pristine Cu(111), ordered monolayer of the thiol C8H18S (R-SH → RS* + ½ H2, R = octyl), 5.21 molecules per nm², 2 per cell
functional: rev-vdW-DF2
remark: not checked against measurements; without the metal adatoms that real thiolates bind
energy change per molecule on reaction of the gas with the uncoated surface (negative if energy is released): -1.68 eV
reaction energy per unit area relative to the uncoated surface and gas-phase molecules (negative = favorable): -8.8 eV/nm²

α-Al2O3 (surface orientation (0001), no adsorbates), ordered monolayer of the thiol C8H18S (R-SH → RS* + H*, R = octyl, H* on a surface anion), 2.56 molecules per nm², 1 per cell
functional: BEEF-vdW on rev-vdW-DF2 geometries
remark: not checked against measurements
energy change per molecule on reaction of the gas with the uncoated surface (negative if energy is released): -1.78 eV

bare Mo(110), ordered monolayer of the amine C18H39N (R-NH2 → RNH2*, R = octadecyl), 4.77 molecules per nm², 1 per cell
functional: optB88-vdW on rev-vdW-DF2 geometries
remark: not checked against measurements
energy change per molecule on reaction of the gas with the uncoated surface (negative if energy is released): -3.11 eV

pristine Ru(0001), ordered monolayer of the phosphonic acid C4H11O3P (R-PO(OH)2 → RPO3H* + ½ H2, R = butyl), 4.54 molecules per nm², 2 per cell
functional: r2SCAN+rVV10 on rev-vdW-DF2 geometries
remark: not checked against measurements
energy change per molecule on reaction of the gas with the uncoated surface (negative if energy is released): -2.69 eV
work function of the bare surface: 5.16 eV

adsorbate-free monoclinic HfO2(001) surface, ordered monolayer of the amine C4H11N (R-NH2 → RNH2*, R = butyl), 2.53 molecules per nm², 2 per cell
functional: BEEF-vdW on rev-vdW-DF2 geometries
remark: not checked against measurements; includes a rearrangement of the surface
energy change per molecule on reaction of the gas with the uncoated surface (negative if energy is released): -1.59 eV

α-cristobalite SiO2(101) surface with 4.9 single silanol groups per nm², ordered monolayer of the aminosilane C11H19NSi (O-H* + R-SiMe2(NMe2) → O-SiMe2R* + HNMe2, R = benzyl), 2.45 molecules per nm², 2 per cell
functional: BEEF-vdW on rev-vdW-DF2 geometries
remark: not checked against measurements
energy change per molecule on reaction of the gas with the uncoated surface (negative if energy is released): -1.14 eV

pristine (111) face of Cu2O, ordered monolayer of the carboxylic acid C9H18O2 (R-COOH → RCOO* + H*, R = octyl, H* on a surface anion), 3.23 molecules per nm², 1 per cell
functional: rev-vdW-DF2
remark: not checked against measurements; a non-stoichiometric surface may be more stable; protons moved, so the layer isn't quite the equation's product; includes a rearrangement of the surface
energy change per molecule on reaction of the gas with the uncoated surface (negative if energy is released): -2.09 eV
reaction energy per unit area relative to the uncoated surface and gas-phase molecules (negative = favorable): -6.8 eV/nm²

pristine W(110), ordered monolayer of the alcohol C8H18O (R-OH → RO* + ½ H2, R = octyl), 4.04 molecules per nm², 2 per cell
functional: r2SCAN+rVV10 on rev-vdW-DF2 geometries
remark: not checked against measurements
energy change per molecule on reaction of the gas with the uncoated surface (negative if energy is released): -2.26 eV
work function of the bare surface: 5.01 eV

pristine Ta(110), ordered monolayer of the carboxylic acid C5H10O2 (R-COOH → RCOO* + ½ H2, R = butyl), 4.35 molecules per nm², 1 per cell
functional: BEEF-vdW on rev-vdW-DF2 geometries
remark: not checked against measurements; a carboxylate has bent over, and binds through its carbon too
energy change per molecule on reaction of the gas with the uncoated surface (negative if energy is released): -2.99 eV

anatase-type TiO2 with a clean exposed (101) plane, ordered monolayer of the thiol C11H24S (R-SH → RS* + H*, R = undecyl, H* on a surface anion), 3.45 molecules per nm², 2 per cell
functional: rev-vdW-DF2
remark: not checked against measurements; protons moved, so the layer isn't quite the equation's product
energy change per molecule on reaction of the gas with the uncoated surface (negative if energy is released): -1.56 eV
reaction energy per unit area relative to the uncoated surface and gas-phase molecules (negative = favorable): -5.4 eV/nm²

bare monoclinic WO3(001), ordered monolayer of the alcohol C8H18O (R-OH → RO* + H*, R = octyl, H* on a surface anion), 1.84 molecules per nm², 1 per cell
functional: r2SCAN+rVV10 on rev-vdW-DF2 geometries
remark: not checked against measurements; protons moved, so the layer isn't quite the equation's product
energy change per molecule on reaction of the gas with the uncoated surface (negative if energy is released): -1.88 eV

pristine Co(0001), ordered monolayer of the carboxylic acid C5H10O2 (R-COOH → RCOO* + ½ H2, R = butyl), 5.44 molecules per nm², 2 per cell
functional: optB88-vdW on rev-vdW-DF2 geometries
remark: not checked against measurements
energy change per molecule on reaction of the gas with the uncoated surface (negative if energy is released): -1.49 eV

bare rutile SnO2(110), ordered monolayer of the thiol C8H18S (R-SH → RS* + H*, R = octyl, H* on a surface anion), 2.33 molecules per nm², 1 per cell
functional: r2SCAN+rVV10 on rev-vdW-DF2 geometries
remark: not checked against measurements; sensitive to the slab's thickness
energy change per molecule on reaction of the gas with the uncoated surface (negative if energy is released): -2.81 eV

pristine Au(111), ordered monolayer of the thiol C6HF5S (R-SH → RS* + ½ H2, R = pentafluorophenyl), 3.92 molecules per nm², 2 per cell
functional: rev-vdW-DF2
remark: not checked against measurements; without the metal adatoms that real thiolates bind; without the herringbone reconstruction
energy change per molecule on reaction of the gas with the uncoated surface (negative if energy is released): -0.65 eV
reaction energy per unit area relative to the uncoated surface and gas-phase molecules (negative = favorable): -2.5 eV/nm²